First-principles data

r2SCAN+rVV10 run on Hf(SeO3)2 (C2/m), orbitals: Hf O Se finished: Se p contribution to the monolayer valence band maximum = 13 %, proportion of hafnium s states at the bottom of the conduction band of a free-standing single layer = 1 %, contribution of hafnium d orbitals to the bottom of the conduction band of an isolated single layer = 60 %, proportion of oxygen s states at the bottom of the conduction band of a free-standing single layer = 5 %, relative O-p weight at the conduction band edge of the isolated layer = 7 %, proportion of selenium s states at the bottom of the conduction band of a free-standing single layer = 6 %